DFT results

1. monoclinic In₂BaP₂ (P2₁/m, no. 11), 300 K: r2SCAN+rVV10 frequency below which heat is carried (50%) 43 cm-1, frequency below which heat is carried (90%) 100 cm-1
2. trigonal SnGeTe₃ (P3̄1m, no. 162), 600 K: r2SCAN+rVV10 frequency below which heat is carried (50%) 28 cm-1, frequency below which heat is carried (90%) 61 cm-1
3. monoclinic SiSe₂ (P2₁/c, no. 14), 600 K: r2SCAN+rVV10 frequency below which heat is carried (50%) 36 cm-1, frequency below which heat is carried (90%) 150 cm-1
4. SrAl2Te2Se2 (Cccm), at 600 K: r2SCAN+rVV10 frequency below which heat is carried (50%) 39 cm-1, frequency below which heat is carried (90%) 321 cm-1
5. orthorhombic USm₂S₅ (Pnma, no. 62), 600 K: DFT-r2SCAN frequency below which heat is carried (50%) 39 cm-1, frequency below which heat is carried (90%) 102 cm-1
6. trigonal GaScTeO₆ (P3̄1c, no. 163), 300 K: DFT-r2SCAN frequency below which heat is carried (50%) 80 cm-1, frequency below which heat is carried (90%) 215 cm-1
7. hexagonal Ru₃Ta (P6̄m2, no. 187), 600 K: DFT-r2SCAN frequency below which heat is carried (50%) 113 cm-1, frequency below which heat is carried (90%) 177 cm-1
8. tetragonal ZnAg₂SiTe₄ (I4̄, no. 82), 300 K: r2SCAN+rVV10 frequency below which heat is carried (50%) 21 cm-1, frequency below which heat is carried (90%) 80 cm-1
9. monoclinic Ag₂LaO₄ (C2/c, no. 15), 600 K: DFT-r2SCAN frequency below which heat is carried (50%) 55 cm-1, frequency below which heat is carried (90%) 130 cm-1
10. MgNiPt2O6 (Cmmm), at 300 K: r2SCAN+U frequency below which heat is carried (50%) 70 cm-1, frequency below which heat is carried (90%) 189 cm-1
11. cubic ZrMg₆O₈ (Fm3̄m, no. 225), 600 K: DFT-r2SCAN frequency below which heat is carried (50%) 98 cm-1, frequency below which heat is carried (90%) 254 cm-1
12. tetragonal Ca₂SrF₆ (I4/mmm, no. 139), 300 K: DFT-r2SCAN frequency below which heat is carried (50%) 86 cm-1, frequency below which heat is carried (90%) 244 cm-1